Crystal & Symmetry & Method & Result \\
\hline
stannite Cu$_2$CdSiTe$_4$ & I-42m, no. 121 & Boltzmann equation in r2SCAN & average κ$_L$ at 300 K (BTE, r2SCAN) 4.90 W/mK; 300 K lattice thermal conductivity (LTC) in the lowest-κ direction from r2SCAN Boltzmann transport calculations 4.12 W/mK; anisotropy factor κ$_{lat}$(max)/κ$_{lat}$(min) at T = 300 K from the BTE with the r2SCAN meta-GGA 1.28; r2SCAN BTE mode-averaged phonon linewidth normalized by frequency at 300 K 1.51 % \\
Cu$_7$Ge & Fm-3m, no. 225 & r2SCAN & density 9.05 g cm⁻³; energy relative to competing phases 11 meV atom⁻¹; energy of cohesion 3.88 eV per atom; density of states at the Fermi energy 0.23 per eV per atom \\